Simulation summary

Q: What does GFN1-xTB (tight binding) give for Sn4Si3C (P3m1) (+0.75% biaxial strain in the (0001) plane) (remark: without LO-TO splitting)?
A: The ω_max(Γ) is 546 1/cm.

Q: What does r2SCAN+D3(BJ) give for tetragonal Li2ClBr (No. 115) (P = 2 GPa)?
A: The calculated bandgap energy is 6.1 eV.

Q: What does DFT (PBEsol) give for monoclinic InGaPSb (No. 11)?
A: The N(E) within ~0.2 eV of E_F is 0.343 states/eV per atom.

Q: What does r2SCAN+D3(BJ) give for cubic TaRh2Cu (No. 225)?
A: The calculated bandgap energy is 0.0 eV.

Task: estimate the v2-sregTM result for trigonal Hf2TaSe4Te2 (No. 156) (-0.5% [1-100] uniaxial strain).
Answer: N(E) within ~0.2 eV of E_F 0.374 states/eV per atom

Task: estimate the DFT (PBEsol) result for orthorhombic Ca2Fe3CoSi4 (No. 21).
Answer: N(E) within ~0.4 eV of E_F 0.769 states/eV per atom, degree of spin polarisation around E_F -15.18 %, G_VRH 69.11 GPa, E_Hill 173.7 GPa, highest zone-center phonon frequency of the computed cell 424.0 1/cm and maximum spin magnetic moment on a single atom 0.496 Bohr magnetons

Task: estimate the HSE06 hybrid DFT result for TiW3 (C2/m).
Answer: calculated bandgap energy 0.0 eV

Task: estimate the mBEEF result for tetragonal Pt2Fe5Pd (No. 139).
Answer: volume 13 Å³ per atom

Task: estimate the r2SCAN+SOC result for Ti2H (C2/m) (remark: doubtful: it includes the strain energy of another functional's geometry).
Answer: formation energy from the elements -0.2 eV atom⁻¹

Q: What does DFT (PBEsol) give for orthorhombic BaCaHgF6 (No. 44) (remark: without LO-TO splitting)?
A: The ω_max(Γ) is 353 1/cm.

Task: estimate the optB88-vdW result for tetragonal Ru2CoAl3 (No. 123).
Answer: c33 318.7 GPa, c44 115.7 GPa, ν_H 0.272, longitudinal acoustic velocity (polycrystalline average) 6.761 km/s, transverse acoustic velocity v_T in polycrystalline form 3.783 km/s and Debye characteristic temperature from elastic data 534.0 K

Task: estimate the r2SCAN meta-GGA result for monoclinic Ba2V2O7 (No. 12).
Answer: lattice constant a 8.005 Å, b 10.13 Å, lattice constant c 5.052 Å, calculated density 4.019 g/cm^3, mean distance to the closest neighbouring atom 1.874 Å and β (conventional cell) 99.84 deg

Task: estimate the DFT (PBEsol) result for monoclinic Nb4AsP3 (No. 5) (biaxially strained by +0.75% in the (001) plane).
Answer: N(E) within ~0.2 eV of E_F 0.123 states/eV per atom, strain energy 2.482 meV/atom and mean in-plane stress (negative in compression) 3.234 GPa

Q: What does DFT (PBEsol) give for Ag4TiTe2S2 (C2)?
A: The direction-averaged optical dielectric constant is 9.850 and the polarization-averaged long-wavelength refractive index is 3.138.

Q: What does DFT (PBEsol) give for ZrTiWSi6 (P2)?
A: The K_0 is 172 GPa.

Q: What does r2SCAN meta-GGA give for tetragonal BaAl4Ge2Si (No. 123)?
A: The volume is 22 Å³ per atom.